Calculated properties

Within PBEsol, Ca2IrRhN2 in Pmmm is found to have a density of states within about 0.4 eV of the Fermi level of 0.409 states/eV per atom.